Ac2O2(O2) in C2/m by DFT (r2SCAN) => atomic volume 17.2 A^3/atom
AlInN2 in P-4m2, no. 115, temperature: 300 by Boltzmann equation in PET-MAD, on a structure that the potential relaxed and DFT didn't => off-diagonal share of the lattice thermal conductivity at 300 K in an MLIP-based BTE calculation 0.00 %, relative weight of the four-phonon channel in the scattering of phonons that carry heat, from MLIP-based Boltzmann transport at 300 K 4.0 %, MLIP-BTE mean free path Λ50 at 50% thermal conductivity accumulation at 300 K 262.8 nm, lattice contribution to the a-axis thermal conductivity at 300 K (MLFF + BTE) 127.33 W/m·K, lattice contribution to the thermal conductivity along b at 300 K (Boltzmann transport, ML interatomic potential) 127.33 W/m·K, lattice thermal conductivity along the c axis at 300 K (BTE, MLIP) 80.68 W/m·K
BaMgSiSr4Te4 in P4/nmm, no. 129 by DFT (r2SCAN) => calculated band gap 0.00 eV
B2InMg2 in R-3m, no. 166 by r²SCAN+rVV10 => ρ 4.28 g/cm^3, energy relative to the most stable decomposition products 32 meV per atom, crystal binding energy relative to isolated atoms 3.91 eV atom⁻¹, electronic DOS g(EF) 0.23 per eV per atom
Bi13O20 in P23 by DFT (r2SCAN) => ρ 9.17 g/cm^3, energy relative to the most stable decomposition products 24 meV per atom, crystal binding energy relative to isolated atoms 3.87 eV atom⁻¹
O9PbV4 in P4/n, no. 85 by harmonic phonons (r²SCAN+U, with PBEsol+U's Born charges) => lowest optical phonon frequency at Γ from r2SCAN+U (negative if imaginary) 67 cm^-1, r2SCAN+U wavenumber of the highest optical mode at Γ excluding the non-analytical term 1014 cm^-1, r2SCAN+U frequency of the lowest cell-doubling zone-boundary phonon (imaginary modes listed as negative) 31 cm^-1, imaginary soft-mode frequency from r2SCAN with a Hubbard U correction (most negative value, 0 if none) 0 cm^-1, maximum phonon frequency ω_max calculated with r²SCAN+U 1056 cm^-1, centroid of the r2SCAN+U phonon DOS 385 cm^-1
C11b NbSi2(001) surface by DFT (r2SCAN) => γ_surf 1.71 J/m^2
BaSn2Te3 in P-3m1, no. 164 by r²SCAN+rVV10 => total magnetic moment per atom 0.00 μB/atom
BeH4Mg(110) surface in I4_1/amd, no. 141 by r²SCAN+rVV10 => γ_surf 0.53 J/m^2
Ag5NiCo3MnO10 in C2 by r²SCAN+U => largest atomic magnetic moment 2.72 Bohr magnetons, volume magnetization μ0M 0.00 T, energetic preference for ferromagnetism over the lowest-lying alternative ordering -9 meV per magnetic atom
Be3V2O8 in C2, (11-2) surface by DFT (r2SCAN) (remark: may be polar) => γ_surf 0.62 J/m^2
LaO6TaZr in P312, no. 149 by PBE0 => total magnetic moment per atom 0.00 μB/atom